## C6H8Cl2N2Pt (P2/c)
r2SCAN+rVV10 results
electrons per atom (filled shells, C 2p): 2.6
band centre from the valence band top (filled shells, C 2p): -5.88 eV
electrons per atom (filled shells, Cl 3p): 5.5
band centre from the valence band top (filled shells, Cl 3p): -3.77 eV